First-principles data

Crystal & Space group & System & Functional & Remark & Result \\
\hline
L12 TiPd3 & Pm-3m & -3.6% uniaxial strain along [111], other dimensions held & rMS-RPBEl & - & density of states N(E) averaged over approximately E_F ± 0.2 eV 0.378 states/eV per atom; average band velocity magnitude at E_F 2.602 10⁵ m/s; strain energy 23.99 meV atom⁻¹; uniaxial normal stress (compression negative) -14.99 GPa \\
monoclinic Sn2CdHgTe4 & P2/m & - & DFT-HSE06 & doubtful: it includes the strain energy of another functional's geometry & E_form -0.2 eV atom⁻¹ \\
cubic ScIr2Cd & Fm-3m & - & WC & - & density of states N(E) averaged over approximately E_F ± 0.2 eV 0.532 states/eV per atom; average band velocity magnitude at E_F 6.023 10⁵ m/s \\
C10H8N2 & P21/c & - & evGW0@r2SCAN & - & computed direct band gap 5.830 eV \\